r²SCAN gives RbAuF2 [P4/mmm] a mass density of 6.39 g/cm3, a decomposition energy ΔE_d (compound minus competing phases) of 69 meV per atom and an E_coh per atom of 3.35 eV/atom. r²SCAN+rVV10 predicts that hexagonal Ga₂Zn₃K₄Sb₃ [P-6m2] has a mass density of 3.92 g/cm3, a decomposition energy ΔE_d (compound minus competing phases) of 44 meV per atom, an E_coh per atom of 2.33 eV/atom and a N(E_F) of 0.20 per eV per atom. r²SCAN gives monoclinic MgLi₂SiO₄ [Pc] a mass density of 2.64 g/cm3, a decomposition energy ΔE_d (compound minus competing phases) of -24 meV per atom and an E_coh per atom of 5.43 eV/atom. PBE predicts that hexagonal NiY₂As₂ [P6₃/mmc] has a mass density of 6.16 g/cm3, a decomposition energy ΔE_d (compound minus competing phases) of 8 meV per atom, an E_coh per atom of 5.08 eV/atom and a N(E_F) of 0.30 per eV per atom. r²SCAN+rVV10 predicts that LiV2F6 [P42/mnm] has a mass density of 3.74 g/cm3, a decomposition energy ΔE_d (compound minus competing phases) of -23 meV per atom, an E_coh per atom of 5.12 eV/atom and a N(E_F) of 0.30 per eV per atom. r²SCAN gives hexagonal AlSrSi [P-6m2] a mass density of 3.17 g/cm3, a decomposition energy ΔE_d (compound minus competing phases) of -36 meV per atom, an E_coh per atom of 3.82 eV/atom and a N(E_F) of 0.39 per eV per atom. r²SCAN+U predicts that monoclinic Pt₂FeNaO₆ [P2₁/m] has a mass density of 7.05 g/cm3 and a decomposition energy ΔE_d (compound minus competing phases) of 68 meV per atom. r²SCAN predicts that trigonal Hg₂TlLi₃Te₄ [P-3m1] has a mass density of 6.59 g/cm3, a decomposition energy ΔE_d (compound minus competing phases) of 21 meV per atom and an E_coh per atom of 2.33 eV/atom. r²SCAN gives LaIr3Si2 [Cccm] a mass density of 12.81 g/cm3, a decomposition energy ΔE_d (compound minus competing phases) of 12 meV per atom, an E_coh per atom of 6.80 eV/atom and a N(E_F) of 0.24 per eV per atom. r²SCAN+U gives SrLa2Fe2O7 [I4mm] a mass density of 6.29 g/cm3 and a decomposition energy ΔE_d (compound minus competing phases) of 24 meV per atom. r²SCAN+D4 predicts that SOCl2 [P-1] has a mass density of 1.97 g/cm3 and a decomposition energy ΔE_d (compound minus competing phases) of 11 meV per atom. r²SCAN+rVV10 predicts that monoclinic Sn₂P₂S₆ [Pc] has a mass density of 3.50 g/cm3, a decomposition energy ΔE_d (compound minus competing phases) of -26 meV per atom and an E_coh per atom of 3.68 eV/atom. Experiment gives Sn2P2S6 (Pc) a density of 3.56 g/cm³.